formula; system; theory; remark; ΔBE (Si 2p, same atom, with defect minus without) [eV]
model 2 of the SiO2/Si(001) interface; "Si atom (bonded to 3 Si at 2.28 to 2.35 Å; 0.0 Å from the defect's centre; 1.2 Å into the Si from the interface) at a Si dangling bond (backed by three Si, a centre of the Pb family) (charge -1; 1.2 Å into the Si from the interface) in a stack"; r2SCAN ΔSCF on HSE06 geometries; "atoms' shifts narrowly missed their lab check; one small model of the interface; the frozen core made Si's shifts 12% too large in test molecules"; -1.50